[r2SCAN+rVV10] H-terminated Si(001)-(2×1) under +1.5% in-plane strain, neutral S atom on Si's site, 2.44 nm² surface cell (remark: this method missed its lab check; may include the trapping of the dopant's carrier): segregation energy from the ninth atomic layer to the fourth atomic layer (between the dimer rows) (negative if favourable) = 0.12 eV, segregation energy from the ninth atomic layer to the fourth atomic layer (under a dimer row) (negative if favourable) = -0.03 eV, segregation energy from the ninth atomic layer to the sixth atomic layer (negative if favourable) = -0.02 eV, segregation energy from the ninth atomic layer to the top atomic layer, with that site's H gone to the gas as ½ H2 (negative if favourable) = -1.25 eV